{"compound": "HfB2", "space_group": "P6/mmm, #191", "system": "Ti solute, element-rich limits at μi = μi(pure element) or where a vacancy formation energy reaches zero, other compounds neglected", "method": "RPBE on r2SCAN geometries", "remark": "the same calculation in r2SCAN missed its lab check; may not be converged with the cell's size; this route is in doubt", "equilibrium Ea for Hf-vacancy-assisted diffusion from the ground-state site, Hf-rich [eV]": 10.35, "activation energy for Hf-vacancy-mediated diffusion at equilibrium under B-rich conditions, referenced to the most stable site [eV]": 7.42}